DFT results

1. a-In2O3 containing one V_O, sample #4, 180 atoms: HISS (remark: a learned potential made the glass; not checked against measurements) long-range migration barrier from the lowest-energy site, charge state +2 1.66 eV